La₂SbBi [R3̄m], neutral antisite Bi on the Sb sublattice, simulation box of 28 atoms / PBEsol / density of electronic states g(E) within roughly 0.4 eV on either side of the Fermi level 0.211 states/eV per atom